| crystal | system | theory | remark | result |
|---|---|---|---|---|
| amorphous oxide with a metal composition of In:Ga:Zn = 1:2:1 | O atom (bonded to 1 In, 1 Ga and 1 Zn at 1.78 to 2.02 Å), defect-free quenched configuration #6 | r²SCAN with semicore states | such values missed their lab check; a learned potential made the glass | C_Q(¹⁷O) 6.10 MHz |
| amorphous oxide with a metal composition of In:Ga:Zn = 2:1:2 | O atom (bonded to 3 In and 1 Zn; 1.68 Å from the defect) at interstitial H (charge -1; as a hydroxyl; nearest metals In at 2.6 Å, Zn at 2.6 Å, Zn at 2.6 Å, In at 2.7 Å and In at 2.8 Å) | LAK on r²SCAN geometries | such values missed their lab check; a learned potential made the glass; it may ionize in a larger cell; metals trap two of the electrons, and in HSE06 such forms are almost never as stable as charge +1; the sign means little, as η is near 1 | C_Q(¹⁷O) -2.37 MHz |
| amorphous Ga₂O₃ | O atom (of a hydroxyl; neighbours Ga at 1.91 Å (which has 4 O), Ga at 2.05 Å (6 O), Ga at 2.30 Å (6 O); H at 0.976 Å; 0.98 Å from the defect) at interstitial H (charge +1; as a hydroxyl; nearest metals Ga at 2.3 Å, Ga at 2.4 Å, Ga at 2.7 Å, Ga at 2.7 Å and Ga at 3.0 Å) | r2SCAN | such values missed their lab check; a learned potential made the glass; the sign means little, as η is near 1 | C_Q(¹⁷O) -5.70 MHz; quadrupole asymmetry parameter η 0.96 |
| amorphous indium zinc oxide with an atomic In:Zn ratio of 1:2 | O atom (bonded to 1 In and 3 Zn; 2.99 Å from the defect) at an O vacancy (charge 0; the missing O was bonded to 2 In and 1 Zn; nearest metals In at 1.6 Å, Zn at 1.6 Å, In at 2.1 Å, Zn at 2.9 Å and Zn at 3.2 Å) | LAK on r²SCAN geometries | such values missed their lab check; a learned potential made the glass; the sign means little, as η is near 1 | C_Q(¹⁷O) 1.16 MHz |
| amorphous indium gallium oxide with an atomic In:Ga ratio of 1:5 | O atom (bonded to 3 Ga; 2.77 Å from the defect) at an O vacancy (charge 0; the missing O was bonded to 3 Ga; nearest metals Ga at 1.4 Å, Ga at 1.7 Å, Ga at 2.1 Å, Ga at 3.1 Å and Ga at 3.6 Å) | LAK on r²SCAN geometries | such values missed their lab check; a learned potential made the glass; the sign means little, as η is near 1 | C_Q(¹⁷O) -2.67 MHz |
| amorphous indium zinc oxide with an atomic In:Zn ratio of 1:3 | O atom (bonded to 1 In and 2 Zn; 3.47 Å from the defect) at an O vacancy holding one H (charge -1; as H on metal; the missing O was bonded to 1 In and 3 Zn; nearest metals Zn at 1.5 Å, Zn at 1.9 Å, In at 2.2 Å, Zn at 2.7 Å and Zn at 2.9 Å) | r2SCAN | such values missed their lab check; a learned potential made the glass; it may ionize in a larger cell; metals trap two of the electrons, and in HSE06 such forms are almost never as stable as charge +1 | C_Q(¹⁷O) 4.36 MHz; quadrupole asymmetry parameter η 0.61 |
| amorphous In-Zn oxide (In:Zn = 1:1) | O atom (bonded to 3 In; 2.57 Å from the defect) at interstitial H (charge -1; as a hydroxyl; nearest metals In at 2.6 Å, In at 2.7 Å, In at 3.2 Å, In at 3.2 Å and In at 3.4 Å) | r2SCAN | such values missed their lab check; a learned potential made the glass; it may ionize in a larger cell; metals trap two of the electrons, and in HSE06 such forms are almost never as stable as charge +1 | C_Q(¹⁷O) 4.95 MHz; quadrupole asymmetry parameter η 0.46 |
| amorphous indium gallium oxide with an atomic In:Ga ratio of 1:2 | O atom (bonded to 1 In and 2 Ga; 3.44 Å from the defect) at interstitial H (charge -1; as a hydroxyl; nearest metals Ga at 2.5 Å, Ga at 2.5 Å, Ga at 2.5 Å, Ga at 2.6 Å and In at 2.8 Å) | HSE06 on r²SCAN geometries | such values missed their lab check; a learned potential made the glass; metals trap two of the electrons, and in HSE06 such forms are almost never as stable as charge +1; includes a lasting rearrangement of the glass | C_Q(¹⁷O) 5.18 MHz |
| amorphous oxide with a metal composition of In:Ga:Zn = 3:2:1 | O atom (bonded to 2 In and 2 Ga; 2.53 Å from the defect) at an O vacancy holding one H (charge -1; as H on metal; the missing O was bonded to 2 In and 2 Ga; nearest metals Ga at 1.6 Å, Ga at 1.7 Å, In at 2.5 Å, In at 2.9 Å and In at 3.5 Å) | LAK on r²SCAN geometries | such values missed their lab check; a learned potential made the glass; metals trap two of the electrons, and in HSE06 such forms are almost never as stable as charge +1; includes a lasting rearrangement of the glass | C_Q(¹⁷O) 3.56 MHz |
| amorphous In-Ga-Zn oxide (In:Ga:Zn = 1:3:6) | O atom (bonded to 1 In and 3 Zn; to 1 In and 2 Zn without the defect; 2.52 Å from the defect) at an O vacancy (charge +2; the missing O was bonded to 1 In and 3 Zn; nearest metals Zn at 2.2 Å, Zn at 2.2 Å, Zn at 2.3 Å, In at 2.4 Å and Zn at 3.0 Å) | r2SCAN | such values missed their lab check; a learned potential made the glass; includes a lasting rearrangement of the glass | C_Q(¹⁷O) 4.79 MHz; quadrupole asymmetry parameter η 0.67 |
| amorphous gallium zinc oxide with an atomic Ga:Zn ratio of 2:1 | O atom (bonded to 2 Ga and 1 Zn at 1.83 to 2.01 Å) (the lower in coupling of 2 such), defect-free quenched configuration #8 | LAK on r²SCAN geometries | such values missed their lab check; a learned potential made the glass | C_Q(¹⁷O) 4.62 MHz |
| amorphous indium zinc oxide with an atomic In:Zn ratio of 2:1 | O atom (bonded to 2 In and 2 Zn at 2.02 to 2.19 Å), defect-free quenched configuration #7 | LAK on r²SCAN geometries | such values missed their lab check; a learned potential made the glass | C_Q(¹⁷O) -1.72 MHz |
| amorphous indium zinc oxide with an atomic In:Zn ratio of 5:1 | O atom (neighbours In at 2.11 Å (which has 5 O), In at 2.14 Å (5 O), In at 2.20 Å (5 O); 3.22 Å from the defect) at an O vacancy (charge +2; the missing O was bonded to 3 In; nearest metals In at 2.3 Å, In at 2.5 Å, In at 3.0 Å, In at 3.6 Å and In at 3.7 Å) | HSE06 on r²SCAN geometries | such values missed their lab check; a learned potential made the glass; includes a lasting rearrangement of the glass; the sign means little, as η is near 1 | C_Q(¹⁷O) 4.57 MHz; quadrupole asymmetry parameter η 0.88 |
| amorphous indium gallium oxide with an atomic In:Ga ratio of 2:1 | O atom (bonded to 1 In and 2 Ga; to 2 In and 2 Ga without the defect; 2.50 Å from the defect) at an O vacancy holding one H (charge -1; as H on metal; the missing O was bonded to 2 In and 1 Ga; nearest metals Ga at 1.5 Å, In at 2.0 Å, In at 2.6 Å, In at 3.2 Å and Ga at 3.2 Å) | r2SCAN | such values missed their lab check; a learned potential made the glass; it may ionize in a larger cell; metals trap two of the electrons, and in HSE06 such forms are almost never as stable as charge +1; the sign means little, as η is near 1 | C_Q(¹⁷O) 3.89 MHz; quadrupole asymmetry parameter η 0.98 |
| amorphous oxide with a metal composition of In:Ga:Zn = 2:1:3 | O atom (neighbours Zn at 2.00 Å (which has 4 O), Zn at 2.02 Å (4 O), Zn at 2.07 Å (4 O), In at 2.12 Å (4 O); 2.32 Å from the defect) at an O vacancy (charge +2; the missing O was bonded to 2 In and 1 Zn; nearest metals Zn at 2.1 Å, In at 2.4 Å, In at 2.8 Å, Zn at 3.1 Å and Zn at 3.1 Å) | r2SCAN | such values missed their lab check; a learned potential made the glass; includes a lasting rearrangement of the glass | C_Q(¹⁷O) 1.17 MHz; quadrupole asymmetry parameter η 0.47 |
| amorphous gallium zinc oxide with an atomic Ga:Zn ratio of 1:2 | O atom (bonded to 1 Ga and 3 Zn; to 2 Ga and 1 Zn without the defect; 2.58 Å from the defect) at interstitial H (charge -1; as H on metal; nearest metals Ga at 1.6 Å, Ga at 2.4 Å, Zn at 3.0 Å, Zn at 3.2 Å and Zn at 3.3 Å) | r2SCAN | such values missed their lab check; a learned potential made the glass; usually not the lowest form at this charge; includes a lasting rearrangement of the glass | C_Q(¹⁷O) 3.24 MHz; quadrupole asymmetry parameter η 0.76 |
| amorphous oxide with a metal composition of In:Ga:Zn = 2:3:1 | O atom (bonded to 2 In and 2 Ga; 3.81 Å from the defect) at interstitial H (charge -1; as a hydroxyl; nearest metals Ga at 2.3 Å, Ga at 2.3 Å, Ga at 2.7 Å, In at 2.8 Å and In at 2.9 Å) | LAK on r²SCAN geometries | such values missed their lab check; a learned potential made the glass; metals trap two of the electrons, and in HSE06 such forms are almost never as stable as charge +1 | C_Q(¹⁷O) 3.36 MHz |
| amorphous oxide with a metal composition of In:Ga:Zn = 1:3:2 | O atom (bonded to 1 In, 1 Ga and 2 Zn; 3.69 Å from the defect) at an O vacancy (charge +2; the missing O was bonded to 2 In, 1 Ga and 1 Zn; nearest metals Zn at 2.2 Å, In at 2.3 Å, In at 2.3 Å, Ga at 2.9 Å and Ga at 3.2 Å) | HSE06 on r²SCAN geometries | such values missed their lab check; a learned potential made the glass | C_Q(¹⁷O) 3.32 MHz |
| amorphous gallium zinc oxide with an atomic Ga:Zn ratio of 5:1 | O atom (bonded to 2 Ga and 2 Zn; 3.53 Å from the defect) at interstitial H (charge -1; as a hydroxyl; nearest metals Zn at 2.5 Å, Ga at 2.5 Å, Ga at 2.6 Å, Ga at 2.6 Å and Ga at 2.8 Å) | HSE06 on r²SCAN geometries | such values missed their lab check; a learned potential made the glass; metals trap two of the electrons | C_Q(¹⁷O) 2.03 MHz |
| amorphous oxide with a metal composition of In:Ga:Zn = 5:1:3 | O atom (bonded to 2 In, 1 Ga and 1 Zn at 1.89 to 2.22 Å), defect-free quenched configuration #6 | LAK on r²SCAN geometries | such values missed their lab check; a learned potential made the glass | C_Q(¹⁷O) 3.45 MHz |
| amorphous Ga-Zn oxide (Ga:Zn = 1:5) | O atom (bonded to 1 Ga and 3 Zn; 3.16 Å from the defect) at an O vacancy (charge +2; the missing O was bonded to 4 Zn; nearest metals Zn at 1.9 Å, Zn at 2.0 Å, Zn at 2.3 Å, Zn at 2.4 Å and Ga at 2.9 Å) | HSE06 on r²SCAN geometries | such values missed their lab check; a learned potential made the glass | C_Q(¹⁷O) 5.26 MHz |
| amorphous oxide with a metal composition of In:Ga:Zn = 5:1:6 | O atom (bonded to 1 In and 2 Zn; to 1 In and 3 Zn without the defect; 2.69 Å from the defect) at an O vacancy holding one H (charge +1; as H on metal; the missing O was bonded to 2 In and 1 Ga; nearest metals Ga at 1.8 Å, In at 2.5 Å, In at 2.5 Å, Zn at 3.2 Å and In at 3.6 Å) | LAK on r²SCAN geometries | such values missed their lab check; a learned potential made the glass | C_Q(¹⁷O) 4.23 MHz |
| amorphous In-Ga-Zn oxide (In:Ga:Zn = 4:1:1) | O atom (neighbours Ga at 1.86 Å (which has 3 O), In at 2.01 Å (4 O), In at 2.15 Å (5 O); 2.48 Å from the defect) at an O vacancy holding one H (charge +1; as H on metal; the missing O was bonded to 2 In, 1 Ga and 1 Zn; nearest metals Ga at 1.9 Å, In at 2.3 Å, Zn at 2.5 Å, In at 2.7 Å and In at 3.9 Å) | HSE06 on r²SCAN geometries | such values missed their lab check; a learned potential made the glass | C_Q(¹⁷O) 5.84 MHz; quadrupole asymmetry parameter η 0.45 |
| amorphous indium gallium oxide with an atomic In:Ga ratio of 3:1 | O atom (bonded to 3 In and 1 Ga; 2.90 Å from the defect) at an O vacancy holding two H (charge 0; as two H on metals; the missing O was bonded to 4 In; nearest metals In at 2.2 Å, In at 2.2 Å, In at 2.2 Å, In at 2.4 Å and In at 3.7 Å) | LAK on r²SCAN geometries | such values missed their lab check; a learned potential made the glass | C_Q(¹⁷O) -1.64 MHz |